neutral B atom interacting with a neutral F atom in vacuum, lowest unrestricted SCF solution located
functional: scalar-relativistic r2SCAN
⟨S²⟩ at 0.6 Å: 0.00
⟨S²⟩ at 0.7 Å: 0.00
⟨S²⟩ at 0.8 Å: 0.00
⟨S²⟩ at 0.9 Å: 0.00
⟨S²⟩ at 1 Å: 0.00
⟨S²⟩ at 1.1 Å: 0.00

an isolated pair of neutral Mg and Re atoms, lowest electronic state found, spin-unrestricted
functional: scalar-relativistic r2SCAN
⟨S²⟩ at 0.25 Å: 0.76
⟨S²⟩ at 0.3 Å: 0.76
⟨S²⟩ at 0.35 Å: 0.76
⟨S²⟩ at 0.4 Å: 0.76
⟨S²⟩ at 0.45 Å: 0.75
⟨S²⟩ at 0.5 Å: 0.88